First-principles data

HISS run on N on O's site in amorphous In-Ga-Zn oxide (In:Ga:Zn = 3:2:1) (remark: a learned potential made the glass; not checked against measurements, and a related check on crystals missed; a single hole may be bound too weakly) finished: standard deviation over sites of the effective correlation energy U = 0.35 eV
rev-vdW-DF2 run on gaseous ZnC7H20N2Si, the monomer of Zn2(C5H15N2Si)2(Et)2 (C5H15N2Si has SMILES CN(C)[N-][Si](C)(C)C), from the crystal with space group P-1, 1 formula unit per primitive cell, an ordered model of a disordered crystal finished: electric dipole moment = 0.85 D
r²SCAN+rVV10 run on free-standing hexagonal BN monolayer with one B atom replaced by Pb (remark: depends on the cell's size; a lower bound, as the guest's own compounds aren't counted; not checked against measurements) finished: energy of formation when neutral, boron-rich, taking lead from its fcc crystal = 6.83 eV, energy of formation when neutral, nitrogen-rich, taking lead from its fcc crystal = 4.15 eV
r²SCAN+rVV10 on rescaled PBEsol geometries run on cubic Ir [Fm-3m, #225], (701) facet, stepped surface with (100) terraces, unreconstructed (remark: not checked against measurements) finished: electron work function = 5.5 eV [measured: Ir (fcc, Fm-3m): work function 5.27 eV]
r²SCAN molecular dynamics run on clean m-HfO2(-111), one impact of a neutral 25 eV Ar atom, normal incidence, impact parameters 0.83 Å to O (1.0 Å deep) and 1.46 Å to Hf (1.5 Å deep), slab at 0 K, depth measured from the topmost host atom, positive inward (remark: one trajectory, not a mean) finished: kinetic energy of the substrate at t = 1.2 fs = 0.00 eV, kinetic energy of the substrate at t = 7.1 fs = 0.00 eV, kinetic energy of the substrate at t = 13 fs = 0.00 eV, kinetic energy of the substrate at t = 19.1 fs = 0.18 eV, kinetic energy of the substrate at t = 25.9 fs = 3.51 eV, kinetic energy of the substrate at t = 36.3 fs = 8.46 eV
PBEsol on r²SCAN+rVV10 geometries run on free-standing (101) slab of tetragonal (P42/nmc) ZrO2 with 6 cation layers, indexed on a 3.6 × 3.6 × 5.2 Å cell, bare, doped with 1 La for Zr and 1 interstitial H per 45 Å² cell, dopants in the outermost cation layer (remark: not checked against measurements) finished: energy of solution of hexagonal La2O3 with uptake of H2O and formation of monoclinic ZrO2 = -2.198 eV per La, doping-induced change in the vacuum level difference (dopant-side surface minus opposite surface) = -1.15 eV
r²SCAN+rVV10 run on amorphous Al2O3 with 7.2 OH/nm², reaction Mo(CO)6 → Mo(CO)5* + CO at a full inhibitor layer of bis(dimethylamino)dimethylsilane (bound by SiMe2(NMe2)2 + H* → SiC4H12N* + C2H7N; 1.8 per nm²), 1.11 nm² of surface per supercell (remark: not checked against measurements; one patch of a glass that a learned potential made; the slab has a lower form) finished: ETS relative to the separated reactants = 0.99 eV, activation energy Ea referenced to the adsorbed state = 1.53 eV, reaction energy from the separated reactants to the adsorbed products = 0.37 eV, reaction energy including product desorption, relative to the separated reactants = 0.61 eV
ωB97M-V//ωB97X-D3(BJ) run on gaseous InMe(NMe2)2, name: bis(dimethylamido)(methyl)indium finished: energy change of the cation on relaxation from the neutral geometry = -0.49 eV
PBE0-D3(BJ) run on gaseous RhCp(CO)(PEt3) finished: molecular dipole moment = 3.94 D, HOMO energy level = -5.11 eV, calculated energy difference between the LUMO and the HOMO = 4.74 eV, zero-point vibrational energy (ZPVE) = 771.8 kJ/mol, standard molar entropy S°_m(298 K) = 579 J/(mol K), calculated harmonic wavenumber of the strongest IR absorption band = 2037 cm⁻¹
PBEsol on r²SCAN geometries run on tetragonal Ti2CN [I41/amd, #141], Cu_i, alloy with ordered site occupancies (remark: not checked against measurements) finished: dissolution energy of Cu, referenced to bulk Cu = 6.63 eV
r²SCAN-D4//ωB97X-D3(BJ) run on gaseous Rh(chd)⁻, triplet, anion of: (1,3-cyclohexadiene)rhodium (remark: the singlet is spin-contaminated, so the true gap is probably about twice this) finished: E(singlet) − E(triplet) = 0.23 eV
RPBE on rescaled r²SCAN geometries run on cubic Al3Sc [Pm-3m, #221], freestanding 0.24-nm-thick (111)-oriented thin film, 1 atom thick, at 300 K, current in the [1-21] direction (remark: not checked against measurements) finished: ballistic conductance per unit width G/W = 2.40 G₀/nm, ballistic conductance per unit cross-sectional area = 0.780 ×10¹⁵ S/m², ratio of ballistic conductance per cross-sectional area to that of the bulk = 1.40, (σ/τ)/(σ/τ)_bulk at equal constant τ = 0.930